Simulation summary

gaseous RuBr2(CO)2⁻, doublet, anion of: dibromodicarbonylruthenium | ωB97X-D3(BJ) | Ru-Br distance (center to ligand) 2.532 Å | Ru-C distance (center to ligand) 1.848 Å | Br-Ru-Br angle 93 degrees | smallest Br-Ru-C angle 88 degrees | largest Br-Ru-C angle 180 degrees | C-Ru-C angle 92 degrees
gaseous RuBr(CO)3⁺, singlet, cation of: bromotricarbonylruthenium | ωB97X-D3(BJ) | Ru-Br distance 2.322 Å | shortest Ru-C distance (center to ligand) 1.868 Å | longest Ru-C distance (center to ligand) 1.975 Å | smallest Br-Ru-C angle 102 degrees | largest Br-Ru-C angle 162 degrees | smallest C-Ru-C angle 90 degrees